Computed values

| formula | space group | method | result |
|---|---|---|---|
| NiAlTeO₆ | P4₂nm | r²SCAN+U | absolute value of eQV_zz/h at the aluminum nucleus 6.76 MHz; max. NQR freq. (Al) 1.89 MHz; electric field gradient Vzz at Te 11.7 ×10²¹ V/m²; EFG asymmetry parameter η at the Te site 0.60 |
| Pd₃Au₂Zn₂ | R3̄m | r²SCAN | imaginary part of the dielectric constant due to interband transitions at 0.5 eV 38; imaginary part of the dielectric constant due to interband transitions at 0.75 eV 51; imaginary part of the dielectric constant due to interband transitions at 1 eV 24; imaginary part of the dielectric constant due to interband transitions at 1.25 eV 18; imaginary part of the dielectric constant due to interband transitions at 1.5 eV 21; imaginary part of the dielectric constant due to interband transitions at 2 eV 17 |
| V | Fddd | r²SCAN | electric field gradient Vzz at V 3.13 ×10²¹ V/m²; EFG asymmetry parameter η at the V site 0.70; absolute value of eQV_zz/h at the vanadium nucleus 3.94 MHz; max. NQR freq. (V) 0.799 MHz |
| Mg₃IrGa₃ | C2/m | r²SCAN | elastic stiffness constant C44 28.8 GPa; elastic stiffness constant C55 41.6 GPa; elastic stiffness constant C66 28.7 GPa; elastic stiffness constant C15 -1.1 GPa; elastic stiffness constant C25 5.8 GPa; elastic stiffness constant C35 -0.4 GPa |